Calculated properties

crystal; symmetry; system; functional; atomic volume [Å3/atom]
manganese fluorotitanate (MnTiF6); Fm-3m, #225; -; DFT-PBEsol; 15
Pd7Cd; Fm-3m, #225; -; DFT (r2SCAN); 15
AuCuBr6; R-3; -1% biaxial strain in the (0001) plane; PET-OMat-S (machine-learned potential); 28
Ba2GaSb2; Cmc21; -; PET-MAD-S 1.6 (machine-learned potential); 38
YBa2Ag3O6; P4/mmm, #123; at 16 GPa; DFT-PBEsol; 15
HfTiZr2O2; P1; -; DFT (r2SCAN); 15
Pt8Al; I4/mmm, #139; -1% uniaxial strain along [001]; OFR2; 15
UNi4Zn; F-43m; +0.8% biaxial strain in the (001) plane; DFT-PBEsol; 13